* In1 Mg1 Pt1 in I4mm: PBEsol density of states within about 0.2 eV of the Fermi level 0.297 states/eV per atom, mean Fermi velocity 8.671 10⁵ m/s, shear modulus (Hill average) 35.12 GPa, Young's modulus (Hill average) 95.02 GPa, elastic constant C11 124.1 GPa, elastic constant C12 110.8 GPa
* Ag1 Au4 Cu3 Sn4(010) slab in C2/m, 19.6 Å thick: r²SCAN (remark: doubtful: the k-mesh, or the interpolation on it, may be too coarse) density of states within about 0.2 eV of the Fermi level 0.417 states/eV per atom
* Cu2 In1 Sn1(001) slab in Pmmn, 14.3 Å thick: HSE06 density of states within about 0.2 eV of the Fermi level 0.305 states/eV per atom
* Ru3 Si2 W1(110) slab in P4/mmm, 8.1 Å thick: rev-vdW-DF2 (remark: doubtful) density of states within about 0.2 eV of the Fermi level 0.522 states/eV per atom